SiGe (P-3m1, #164) was studied in DFT (PBE), where its bulk modulus equals 74 GPa.

Within vdW-DF-cx, GaS (gallium monosulfide) (R-3m, #166) is found to have a bulk modulus of 34 GPa. Experimentally, GaS (P63/mmc) has a bulk modulus of 37 GPa.

Cu (copper) (Fm-3m, #225) was studied in DFT (PBE), where its bulk modulus equals 139 GPa. Experiment gives Cu (Fm-3m) a bulk modulus of 139 GPa (99.90% pure).

Within MACE-MPA-0 (machine-learned potential), ZrCrN2 (P-6m2, #187) is found to have a bulk modulus of 202 GPa.

α-Sn (Fd-3m) was studied in optB86b-vdW, where its bulk modulus equals 39 GPa. In the lab, it shows a bulk modulus of 42.5 GPa (semiconducting form).

Ga3AsSb2 (I-4m2, #119) was studied in DFT-LDA, where its bulk modulus equals 60 GPa.

Cd2AsCl (R3m, #160) was studied in SevenNet-l3i5+D3(BJ) (machine-learned potential) (remark: doubtful: the cell is unstable against strain in DFT), where its bulk modulus equals 33 GPa.

Within r2SCAN meta-GGA, 2H-metallic silver (relaxed from hcp) is found to have a bulk modulus of 107 GPa. When Ag (Fm-3m) is measured, the bulk modulus is 103 GPa (isotropic).

Within PET-OMAD-S (machine-learned potential), wurtzite indium monophosphide (P63mc, #186) is found to have a bulk modulus of 64 GPa. Experimentally, InP (cubic, F-43m) has a bulk modulus of 71 GPa.

HfSi7C8 (Pm, #6) was studied in DFT (PBEsol), where its bulk modulus equals 206 GPa.

Cu3Ge (Pm-3m) was studied in DFT (PBEsol), where its bulk modulus equals 148 GPa.

rock-salt HfC (Fm-3m) was studied in DFT (PBE), where its bulk modulus equals 240 GPa. In experiments on it, the bulk modulus is 241 GPa (298 K).